formula	symmetry	system	functional	remark	ω_max(Γ) [cm-1]
Zr2In	P6_3/mmc	-	DFT (r2SCAN)	without LO-TO splitting	208
TiWPtAl3	Amm2	uniaxial strain ∥ [010]: -3%	PET-MAD-S 1.6 (machine-learned potential)	without LO-TO splitting	384
GaSeH	P1	-	MACE-MPA-0+D3(BJ) (machine-learned potential)	doubtful; without LO-TO splitting	4149
Sr2AgCu	R3m	-	DFT (PBEsol)	without LO-TO splitting	175
Sr4SeS2Te	Pmmm	at the lattice parameters of Ba4SeS2Te	DFT (r2SCAN)	without LO-TO splitting	183
CaSb2SnO6	R3	-	DFT (r2SCAN)	doubtful; without LO-TO splitting	718
yuanjiangite (AuSn)	-	-	DFT (r2SCAN)	without LO-TO splitting	158
ZrSnO4	Cmmm	-	PET-OMAD-S (machine-learned potential)	without LO-TO splitting	734
CsBi2F7	Cmmm	uniaxial strain ∥ [001]: -0.75%	PET-MAD-S 1.6 (machine-learned potential)	without LO-TO splitting	446
NiCo2Si2	P3m1	-	hybrid DFT (HSE06)	without LO-TO splitting	483
Hg4CdSeTe4	R3m	-	Stillinger-Weber (force field)	without LO-TO splitting	201
SrS3	Aea2	-	PBEsol+D3	without LO-TO splitting	468
Ta4GaZnC2	P-6m2	-	PET-OMat-S (machine-learned potential)	without LO-TO splitting	671
Sr2Ir2AlSi	P4mm	(001) biaxial strain, ε = -4.5%	MACE-MPA-0 (machine-learned potential)	without LO-TO splitting	297
K2CaCdSb2	P-4m2	-	DFT (PBEsol)	without LO-TO splitting	209
AuFe2Zn	P4/mmm	-	PET-OMat-S (machine-learned potential)	without LO-TO splitting	231
RbMgInF4	I4mm	-	DFT (r2SCAN)	without LO-TO splitting	472
BaIr2Cu	R3m	(0001) biaxial strain, ε = -3.6%	PET-OMat-S (machine-learned potential)	without LO-TO splitting	237
SrCdOTe	P63mc	-	AM05	without LO-TO splitting	496
NbV3Ni2	Fmm2	-	hybrid DFT (HSE06)	without LO-TO splitting	375
TiHfSb	I4/mmm	-	hybrid DFT (HSE06)	without LO-TO splitting	229
Hg5Sn3Se8	R-3m	-	DFT (r2SCAN)	without LO-TO splitting	150
LiAgSO4	I-4	-	DFT (PBEsol)	without LO-TO splitting	1063
Ta2W2Ag	I4/mmm	-	DFT (PBEsol)	without LO-TO splitting	192
Ti2In2N	R-3m	-	hybrid DFT (HSE06)	without LO-TO splitting	571
FrNa2AsSe4	I-42m	at the lattice parameters of FrNa2AsS4	DFT (r2SCAN)	without LO-TO splitting	307
Zr3VC2N2	P-6m2	-	DFT (PBEsol)	without LO-TO splitting	650
Al5N3P2	R3m	-	PET-MAD-S 1.6 (machine-learned potential)	without LO-TO splitting	781
Pt3Au2	P-3m1	(11-20) biaxial strain, ε = +3%	EAM (force field)	without LO-TO splitting	129
antifluorite K2S	-	-	PET-OMAD-S (machine-learned potential)	without LO-TO splitting	163
WTiS3Te	P3m1	-	HSE06+D3(BJ)	without LO-TO splitting	437
Ba2Cd2As2O	I4/mmm	-	DFT (PBEsol)	doubtful; without LO-TO splitting	321